Formula, System, Theory, Remark, Electric quadrupole coupling constant C_Q of the O-17 nucleus [MHz]
amorphous InGaZnO4, "O atom (bonded to 2 In and 1 Zn; 3.36 Å from the defect) at an O vacancy (charge +2; the missing O was bonded to 2 In and 1 Ga; nearest metals Ga at 2.4 Å, In at 2.5 Å, In at 2.5 Å, Ga at 3.0 Å and Zn at 3.1 Å)", LAK on r2SCAN geometries, such values missed their lab check; a learned potential made the glass, 5.74